Simulation summary

| crystal | symmetry | theory | net magnetic moment μ [μB/atom] |
|---|---|---|---|
| AlHg2KTe4 | I222 | DFT (r2SCAN) | 0.0 |
| Y3CNS | P3m1 | HSEsol | 0.0 |